DFT results

Compound & Symmetry & Case & Theory & Remark & Result \\
\hline
La2Br4ICl & Amm2 & at 2 GPa & r²SCAN & - & static dielectric constant 9.4 \\
Ag4CaBi2 & R-3m & - & PET-OMat-S (machine-learned potential) & - & volume 23.8 Å³ per atom \\
Co2FeSi & Fm-3m & -3.6% uniaxial strain along [001] & HSEsol & - & lowest optical phonon at the zone centre (negative if imaginary) 265.5 cm⁻¹ \\
Fe3Al2Pb & P-6m2 & - & PBEsol & - & bulk modulus 127 GPa \\
Ru2W3C2N3 & P-6m2 & - & r²SCAN & - & density of states within about 0.2 eV of the Fermi level 0.492 states/eV per atom; spin polarisation near the Fermi level 29.13 %; largest spin moment on one atom 0.816 μB \\
Mo2CrMn3 & R-3m & +1% biaxial strain in the (0001) plane & BLYP & - & calculated band gap 0.00 eV \\
rutile niobium dioxide & P42/mnm & on the lattice of MoO2 & r²SCAN & - & density of states within about 0.2 eV of the Fermi level 0.774 states/eV per atom \\
GaAl2NAs2 & Imm2 & - & HSE06 & doubtful: it includes the strain energy of another functional's geometry & formation energy -0.57 eV per atom \\